Computed values

At the rVV10 level, a (001) surface slab of MoTa4 (film thickness ~8 Å, {100}-oriented with respect to the parent cubic axes, V in place of the outermost Ta) shows a workfunction of 3.9 eV.

According to DFT-r2SCAN, neutral antisite manganese on the hafnium sublattice in Mn2NbHf (Fm-3m, #225) (32-atom host supercell) has an electronic density of states near the Fermi level (within about 0.4 eV) of 0.761 states/eV per atom, a spin polarisation near the Fermi level of -54.83 % and a maximum local spin moment of 3.854 μ_B.

According to DFT-r2SCAN, a lanthanum dopant on a barium site (13-fold site) in GaBa5Si2 (Fmmm, #69) (sublattice concentration 1/20) has a substitution energy of -0.2 eV.

According to DFT-PBEsol, Mo3Ti2 (C2/m, #12) has an average volume per atom of 15 Å³/atom.

According to DFT-r2SCAN, RuEu2H6 (Fm-3m, #225) has a magnetization M of 1.6 μ_B/atom.

According to PET-OMAD-S (machine-learned potential), a neutral vacant sulfur site (site 6 of 6) in Pb5Mg3S8 (Amm2, #38) (pure-element reservoirs, 32-atom supercell) has a ΔEf of 2.5 eV.

According to DFT-r2SCAN, IrTiHf2O8 (Cmm2, #35) has an electronic density of states near the Fermi level (within about 0.4 eV) of 0.190 states/eV per atom, a spin polarisation near the Fermi level of -61.60 % and a maximum local spin moment of 0.526 μ_B.

At the DFT-HSE06 level, a cerium dopant on a lanthanum site (next to 12 Al and 4 Ga) in Al7GaLa2 (P4mm, #99) (sublattice concentration 1/8) shows an electronic density of states near the Fermi level (within about 0.4 eV) of 0.374 states/eV per atom, a spin polarisation near the Fermi level of 0.53 %, a total spin moment ms of the cell of 0.971 μ_B and a maximum local spin moment of 0.999 μ_B.

At the DFT-r2SCAN level, a neutral vacant arsenic site (site 1 of 2) in Al4NAs3 (C2, #5) (48-atom host supercell) shows an electronic density of states near the Fermi level (within about 0.4 eV) of 0.075 states/eV per atom.

At the WC level, the (100) CuAgLa surface (C2/m, #12) (8.1 Å slab) shows a workfunction of 2.0 eV.

At the r²SCAN+D3(BJ) level, a two-dimensional (2D) nanosheet of MoWSe2Te2 (Cm, #8) (layer count 3) (remark: doubtful) shows an E_vac − E_CBM of 3.9 eV.

According to DFT-HSE06, the (110) ZnHf4Mg surface (P4/mmm, #123) (8.9 Å slab) has a workfunction of 3.8 eV.

At the HSE06+D3 level, a two-dimensional (2D) nanosheet of SrS2O6 (R3, #146) (layer count 2) shows an avg. NN distance rNN of 1.562 Å, a height difference Δz between the highest and lowest atoms of 8.586 Å and a mean layer spacing of 5.743 Å.

At the SCAN level, ZnGa2Se3Te (C2) (remark: doubtful: it includes the strain energy of another functional's geometry) shows a ΔEf of -0.6 eV per atom.

At the DFT (LDA) level, Pb2CaTe3 (P-3m1, #164) (remark: doubtful: it includes the strain energy of another functional's geometry) shows a ΔEf of -0.8 eV per atom.

At the DFT-PBEsol level, SnAuCd (F-43m, #216) shows an electronic density of states near the Fermi level (within about 0.4 eV) of 0.329 states/eV per atom.

At the r²SCAN+rVV10 level, the neutral nitrogen interstitial in NiRu2W (P4/mmm, #123) (pure-element reservoirs, 32-atom supercell) shows a ΔEf of 0.8 eV.

According to DFT-HSE06, an yttrium dopant on a lanthanum site in PdLaSi (P213, #198) (sublattice concentration 1/8) has a substitution energy of 0.1 eV.

At the BLYP level, neutral antisite molybdenum on the platinum sublattice (site 5 of 5) in Pt14CoMo (P4/mmm, #123) (32-atom host supercell) shows an electronic density of states near the Fermi level (within about 0.4 eV) of 1.128 states/eV per atom, a spin polarisation near the Fermi level of -12.84 %, a total spin moment ms of the cell of 6.235 μ_B and a maximum local spin moment of 2.009 μ_B.

At the rev-vdW-DF2 level, a two-dimensional (2D) nanosheet of β-InSe (layer count 2) shows an ionization potential (IP) of 5.9 eV.

According to DFT-r2SCAN, the (010) Zn2Hg2S3Se surface (Cm, #8) (10.0 Å slab) has a surface energy σ of 0.3 J m-2.

According to DFT-PBEsol, the (110) surface of Co4ZnGa3 (P4/mmm) (6.0 Å film) has a magnetization M of 0.2 μ_B/atom.

According to rev-vdW-DF2, a magnesium dopant on a gallium site (site 1 of 2) in ε-GaSe (sublattice concentration 1/16) (remark: doubtful) has a total spin moment ms of the cell of 0.221 μ_B and a maximum local spin moment of 0.024 μ_B.

According to r²SCAN+rVV10, a neutral vacant iron site in elpasolite-type FeLiK2F6 (40-atom host supercell) has a total spin moment ms of the cell of 12 μ_B and a maximum local spin moment of 3.373 μ_B.

According to SOGGA11, a neutral P vacancy (site 4 of 4) in In7GaP8 (Fmm2) (32-atom cell, from the pure elements) has a ΔEf of 1.9 eV.

According to MS2, MoTiS4 (P-6m2, #187) (remark: doubtful: it includes the strain energy of another functional's geometry) has a ΔEf of -1.1 eV per atom.

At the DFT-r2SCAN level, the (110) Pd3Ti2 surface (Cmcm, #63) (17.8 Å slab) shows an electronic density of states near the Fermi level (within about 0.2 eV) of 0.769 states/eV per atom.

At the DFT-r2SCAN level, CrMoWC3 (P3m1, #156) shows a unit-cell parameter a of 2.860 Å and a unit-cell edge length c of 8.231 Å.

At the PET-MAD-S 1.6 (machine-learned potential) level, CaRuAsF (P4/nmm) shows a C44 of 36.77 GPa, a Poisson's ratio (Voigt–Reuss–Hill average) of 0.278, a polycrystalline longitudinal elastic wave velocity vl of 4.960 km s⁻¹, a S-wave velocity of the polycrystalline material of 2.750 km s⁻¹ and an elastic-constant Debye temperature TD of 356.7 K.

At the revTPSS level, a chromium dopant on a tungsten site in C14 WBe2 (P63/mmc, #194) (sublattice concentration 1/12) shows an electronic density of states near the Fermi level (within about 0.4 eV) of 0.256 states/eV per atom.

At the r²SCAN+D4 level, the (010) surface of Cs2Cd2OSe2 (C2/m) (4.3 Å film) shows a calculated energy band gap of 1.9 eV.

According to MACE-MPA-0 (machine-learned potential), the (010) In5Rh6La surface (Cmmm, #65) (20.4 Å slab) has a surface energy σ of 1.1 J m-2.